Relaxed structures from a DFT study of Si on Y's site next to a vacancy of O in Y2O3 (Ia-3)

They can include metastable forms, forms that only their symmetry keeps from distorting, and reference structures, such as a clean host or a free molecule. Many lattices were held, and may come from another functional. Learned potentials proposed many of the starting structures, and made any amorphous part.

A supercell with the defect (47 O, 1 Si and 31 Y atoms, charge -3), relaxed in r2SCAN:
79
Lattice="0 10.6089 0 0 0 -10.6089 -10.6089 0 0" pbc="T T T"
Y -2.574 2.372 -10.562
Y -5.312 5.331 -10.607
O -9.081 6.712 -9.577
O -6.784 1.435 -9.488
O -3.808 3.966 -9.539
O -1.55 9.222 -9.548
O -6.34 9.155 -9.335
O -1.05 1.469 -9.186
O -9.59 3.866 -9.218
O -4.247 6.806 -9.238
O -3.932 1.105 -9.093
O -6.671 4.287 -9.093
O -1.363 6.355 -9.123
O -9.224 9.572 -9.095
Y -5.314 2.658 -8.252
Y -10.602 7.989 -8.307
Y -7.598 0.007 -7.961
Y -8.314 5.317 -7.962
Y -2.976 5.308 -7.954
Y -2.333 0.006 -7.948
Y -5.313 7.964 -7.651
Y -0.001 2.64 -7.613
O -9.23 1.048 -6.844
O -1.377 4.256 -6.785
O -6.67 6.333 -6.82
O -3.961 9.541 -6.808
O -4.237 3.804 -6.669
O -9.591 6.765 -6.704
O -1.049 9.152 -6.734
O -6.329 1.453 -6.63
O -1.547 1.395 -6.364
O -9.098 3.932 -6.369
O -3.814 6.657 -6.377
O -6.806 9.188 -6.403
Y -2.576 8.258 -5.367
Y -8.019 2.279 -5.28
Y -2.672 2.97 -5.267
Y -10.593 5.269 -5.274
Y -5.312 5.257 -5.306
Y -7.974 7.615 -5.289
Y 0.001 0.036 -5.247
Y -5.374 10.463 -5.175
O -9.351 9.057 -4.561
O -3.894 1.34 -4.264
O -1.469 6.663 -4.284
O -6.813 3.885 -4.247
O -9.777 1.73 -4.109
O -6.311 6.728 -3.957
O -4.083 8.912 -4.007
O -1.11 3.84 -3.909
O -6.904 1.007 -3.812
O -3.969 4.223 -3.788
O -9.206 6.308 -3.806
O -1.411 9.602 -3.799
Y -10.577 8.027 -3.031
Y -5.371 2.546 -2.911
Y -7.586 5.306 -2.654
Y -2.313 5.293 -2.657
Y -3.084 10.599 -2.64
Si -6.645 10.466 -2.49
Y -5.27 7.954 -2.44
Y -10.577 2.59 -2.291
O -1.415 1.014 -1.512
O -9.204 4.308 -1.506
O -3.939 6.325 -1.492
O -6.343 3.852 -1.36
O -1.104 6.767 -1.411
O -4.088 1.691 -1.301
O -9.789 8.893 -1.205
O -6.789 6.767 -1.069
O -1.456 3.951 -1.032
O -3.885 9.222 -1.01
O -9.368 1.576 -0.754
Y -8.04 8.352 -0.067
Y -0.009 10.594 -0.059
Y -5.276 0.15 -0.035
Y -7.974 2.981 0
Y -10.582 5.346 -0.046
Y -2.656 7.616 -0.021

A supercell with the defect (47 O, 1 Si and 31 Y atoms, charge -3), relaxed in HSE06:
79
Lattice="0 10.6089 0 0 0 -10.6089 -10.6089 0 0" pbc="T T T"
Y -2.573 2.368 -10.565
O -9.086 6.708 -9.575
O -6.78 1.435 -9.491
O -3.81 3.965 -9.539
O -1.549 9.222 -9.55
O -6.344 9.162 -9.323
O -1.054 1.47 -9.184
O -9.585 3.867 -9.215
O -4.25 6.804 -9.237
O -3.931 1.104 -9.094
O -6.671 4.284 -9.095
O -1.369 6.355 -9.124
O -9.225 9.567 -9.093
Y -5.314 2.657 -8.256
Y -10.607 7.987 -8.31
Y -7.594 0.008 -7.96
Y -8.317 5.314 -7.96
Y -2.983 5.307 -7.954
Y -2.328 0.005 -7.948
Y -0.003 2.639 -7.609
Y -5.312 7.965 -7.644
O -9.23 1.051 -6.842
O -1.381 4.255 -6.785
O -6.672 6.335 -6.819
O -3.956 9.539 -6.807
O -4.241 3.805 -6.67
O -9.587 6.76 -6.709
O -1.053 9.151 -6.738
O -6.337 1.453 -6.636
O -1.546 1.394 -6.363
O -9.105 3.932 -6.368
O -3.815 6.657 -6.378
O -6.801 9.19 -6.399
Y -2.575 8.259 -5.364
Y -8.024 2.278 -5.278
Y -2.672 2.977 -5.269
Y -10.595 5.272 -5.276
Y -5.315 5.257 -5.305
Y -7.978 7.614 -5.291
Y -10.607 0.031 -5.245
Y -5.369 10.467 -5.176
O -9.359 9.047 -4.562
O -3.892 1.344 -4.263
O -1.464 6.666 -4.279
O -6.812 3.887 -4.246
O -9.782 1.728 -4.113
O -6.318 6.724 -3.956
O -4.075 8.913 -4.006
O -1.111 3.848 -3.912
O -6.892 1.02 -3.814
O -3.963 4.229 -3.794
O -9.205 6.309 -3.809
O -1.407 9.597 -3.8
Y -10.574 8.029 -3.03
Y -5.365 2.548 -2.91
Y -7.588 5.305 -2.654
Y -2.306 5.294 -2.657
Y -3.088 10.599 -2.641
Si -6.613 10.476 -2.502
Y -5.269 7.952 -2.444
Y -10.576 2.588 -2.29
O -1.411 1.014 -1.51
O -9.204 4.306 -1.503
O -3.936 6.329 -1.49
O -6.346 3.855 -1.361
O -1.104 6.762 -1.404
O -4.079 1.689 -1.302
O -9.781 8.897 -1.204
O -6.787 6.769 -1.07
O -1.453 3.948 -1.034
O -3.895 9.223 -1.015
O -9.371 1.583 -0.756
Y -8.045 8.348 -0.057
Y -0.004 10.597 -0.061
Y -5.274 0.152 -0.031
Y -7.977 2.983 0
Y -10.585 5.341 -0.044
Y -5.313 5.331 0.001
Y -2.659 7.614 -0.02

A supercell with the defect (47 O, 1 Si and 31 Y atoms, charge -3), relaxed in PBEsol:
79
Lattice="0 10.6089 0 0 0 -10.6089 -10.6089 0 0" pbc="T T T"
Y -2.574 2.367 -10.562
O -9.093 6.708 -9.573
O -6.776 1.434 -9.488
O -3.815 3.965 -9.538
O -1.545 9.219 -9.546
O -6.344 9.16 -9.325
O -1.053 1.463 -9.185
O -9.587 3.866 -9.216
O -4.249 6.8 -9.236
O -3.93 1.11 -9.097
O -6.675 4.285 -9.099
O -1.371 6.355 -9.127
O -9.225 9.565 -9.096
Y -5.315 2.66 -8.259
Y 0 7.987 -8.311
Y -7.591 0.009 -7.96
Y -8.322 5.313 -7.96
Y -2.987 5.308 -7.954
Y -2.325 0.005 -7.948
Y -0.005 2.638 -7.608
Y -5.312 7.963 -7.641
O -9.228 1.052 -6.838
O -1.384 4.254 -6.781
O -6.675 6.334 -6.815
O -3.955 9.536 -6.803
O -4.239 3.811 -6.671
O -9.59 6.759 -6.707
O -1.052 9.157 -6.735
O -6.335 1.453 -6.638
O -1.542 1.396 -6.367
O -9.112 3.931 -6.371
O -3.821 6.659 -6.379
O -6.798 9.189 -6.403
Y -2.577 8.262 -5.365
Y -8.02 2.281 -5.283
Y -2.672 2.98 -5.271
Y -10.597 5.271 -5.276
Y -5.315 5.258 -5.304
Y -7.976 7.609 -5.293
Y 0 0.036 -5.246
Y -5.367 10.468 -5.179
O -9.359 9.048 -4.565
O -3.889 1.344 -4.262
O -1.463 6.667 -4.277
O -6.808 3.89 -4.246
O -9.774 1.728 -4.109
O -6.317 6.728 -3.955
O -4.08 8.918 -4.005
O -1.113 3.847 -3.912
O -6.886 1.022 -3.825
O -3.963 4.226 -3.797
O -9.205 6.309 -3.814
O -1.409 9.597 -3.804
Y -10.575 8.027 -3.036
Y -5.364 2.549 -2.915
Y -7.585 5.306 -2.654
Y -2.305 5.294 -2.657
Y -3.091 10.6 -2.64
Si -6.608 10.479 -2.495
Y -5.265 7.949 -2.439
Y -10.578 2.589 -2.284
O -1.412 1.014 -1.506
O -9.204 4.306 -1.499
O -3.936 6.328 -1.487
O -6.347 3.856 -1.363
O -1.106 6.763 -1.405
O -4.083 1.684 -1.301
O -9.772 8.899 -1.209
O -6.784 6.765 -1.071
O -1.452 3.947 -1.037
O -3.892 9.222 -1.014
O -9.374 1.582 -0.751
Y -8.044 8.341 -0.05
Y -0.006 10.593 -0.059
Y -5.271 0.15 -0.028
Y -7.974 2.986 0
Y -10.588 5.34 -0.043
Y -5.314 5.33 0.001
Y -2.658 7.609 -0.018

A supercell with the defect (47 O, 1 Si and 31 Y atoms, charge -3), relaxed in RPBE:
79
Lattice="0 10.6089 0 0 0 -10.6089 -10.6089 0 0" pbc="T T T"
Y -2.573 2.376 -10.561
Y -5.314 5.329 -10.606
O -9.07 6.714 -9.589
O -1.553 9.226 -9.559
O -6.792 1.431 -9.491
O -3.804 3.97 -9.543
O -6.329 9.15 -9.337
O -1.04 1.475 -9.194
O -9.596 3.854 -9.226
O -4.254 6.812 -9.24
O -3.933 1.105 -9.086
O -6.671 4.288 -9.087
O -1.361 6.351 -9.117
O -9.223 9.581 -9.098
Y -10.599 7.992 -8.314
Y -5.317 2.657 -8.248
Y -7.597 0.007 -7.96
Y -8.315 5.319 -7.965
Y -2.977 5.309 -7.953
Y -2.332 0.005 -7.949
Y -5.314 7.965 -7.65
Y -0.004 2.64 -7.613
O -9.233 1.044 -6.852
O -1.378 4.259 -6.79
O -6.67 6.328 -6.826
O -3.964 9.547 -6.812
O -4.244 3.799 -6.664
O -9.596 6.776 -6.702
O -1.039 9.147 -6.735
O -6.326 1.46 -6.621
O -1.557 1.39 -6.36
O -9.095 3.937 -6.369
O -3.81 6.655 -6.372
O -6.816 9.188 -6.402
Y -2.575 8.257 -5.372
Y -8.022 2.282 -5.283
Y -2.679 2.968 -5.264
Y -10.596 5.268 -5.275
Y -5.315 5.257 -5.303
Y -7.977 7.618 -5.286
Y -10.605 0.037 -5.243
Y -5.388 10.453 -5.159
O -9.319 9.084 -4.534
O -3.898 1.333 -4.27
O -6.823 3.889 -4.252
O -1.475 6.662 -4.288
O -9.787 1.738 -4.117
O -6.315 6.74 -3.958
O -4.085 8.9 -4.006
O -1.114 3.836 -3.911
O -6.943 0.998 -3.793
O -3.977 4.225 -3.777
O -9.213 6.308 -3.799
O -1.407 9.606 -3.795
Y -10.572 8.034 -3.032
Y -5.384 2.533 -2.908
Y -7.589 5.306 -2.654
Y -2.316 5.295 -2.658
Y -3.088 10.599 -2.641
Si -6.643 10.449 -2.473
Y -5.279 7.959 -2.432
Y -10.574 2.588 -2.296
O -1.41 1.013 -1.522
O -9.21 4.307 -1.516
O -3.943 6.323 -1.495
O -6.346 3.84 -1.358
O -1.099 6.783 -1.409
O -4.09 1.702 -1.301
O -9.764 8.913 -1.227
O -6.796 6.762 -1.065
O -1.461 3.958 -1.029
O -3.883 9.229 -1.005
O -9.328 1.546 -0.798
Y -10.581 5.35 -0.05
Y -8.027 8.364 -0.078
Y 0 10.597 -0.071
Y -5.277 0.15 -0.034
Y -7.977 2.975 -0.004
Y -2.658 7.616 -0.021
